Simulation summary

We ran HSE06 on the (100) surface plane of intermetallic Pt2NiCu3 (C2/m, monoclinic) (7.8 Å thin film) (remark: doubtful: it includes the strain energy of another functional's geometry) and found that its surface energy is 1.88 J/m2.
We ran PBEsol on a neutral vacant S site (next to 3 Mo) in a sheet of Ta2WMo2S10 (tantalum tungsten molybdenum sulfide) (relative to the pure elements, supercell of 30 atoms) and found that its formation energy is 2.95 eV.
When neutral Na on the Li site in NaLiPo (P4/nmm, tetragonal) (24-site supercell) is calculated with PBEsol, the calculated widest gap near the Fermi level is 1.134 eV and the calculated gap between filled and empty levels is 1.134 eV.
We ran r²SCAN on S substituting for Si in C40 chromium disilicide (1 in every 18 substituted) and found that its substitution energy is 2.80 eV.
We ran LDA on Ti3GaCN (P-3m1) and found that its density of states within about 0.4 eV of the Fermi level is 0.407 states/eV per atom.
When Sr substituting for Ca in intermetallic Ca2PtNi3 (R-3m, rhombohedral) (1 in every 8 substituted) is calculated with MS-B86bl, the density of states within about 0.4 eV of the Fermi level is 0.764 states/eV per atom.
We ran rVV10 on Zr substituting for Y (9-fold site) in Y2I3 (yttrium iodide) (C2/m, monoclinic) (1 in every 12 substituted) and found that its net spin moment of the cell is 1 μB and its largest spin moment on one atom is 0.666 μB.
When YZnAsO (R-3m, rhombohedral) is calculated with SevenNet-0 (machine-learned potential), the bulk modulus is 82 GPa.
We ran PBEsol on the (100) surface plane of intermetallic ZrNbGa (I4/mmm, tetragonal) (3.8 Å thin film) and found that its density of states within about 0.2 eV of the Fermi level is 1.500 states/eV per atom.
We ran r²SCAN on In substituting for Ge (site 1 of 3) in La2Cu3MnGe4 (C222) (1 in 12) and found that its substitution energy is 0.36 eV.
We ran HISS on the (100) surface plane of SrPd2P4 (strontium palladium phosphide) (I4/mmm, tetragonal) (13.8 Å thin film) (remark: doubtful) and found that its electron affinity is 4.12 eV.
We ran r²SCAN on Co5GaB2 (cobalt gallium boride) (Immm, orthorhombic) (remark: doubtful: it relaxed to a cell whose proportions differ from the given one's by over 8%) and found that its longitudinal speed of sound in a polycrystal is 6.444 km/s, its transverse speed of sound in a polycrystal is 3.465 km/s and its elastic Debye temperature is 537.1 K.
We ran EV93 on the (11-20) surface of PdCo2NiGe2 (P3m1) (8.0 Å film) and found that its net magnetic moment is 0.38 μB/atom.
We ran PBEsol on NbMo3Co3 (P-6m2) and found that its formation energy is -0.09 eV/atom.
We ran PBEsol on In4GaScN6 (indium gallium scandium nitride) (Pmm2, orthorhombic) and found that its formation energy is -0.39 eV/atom.
When Mg substituting for Na in K3NaCu2As2 (potassium sodium copper arsenide) (Pm, monoclinic) (1 in every 4 substituted) is calculated with r²SCAN, the lattice constant a is 6.079 Å, the lattice constant b is 5.600 Å, the lattice constant c is 6.341 Å, the mean distance from the doped site to its 14 nearest neighbours is 3.467 Å and the change in volume per atom is 0.205 %.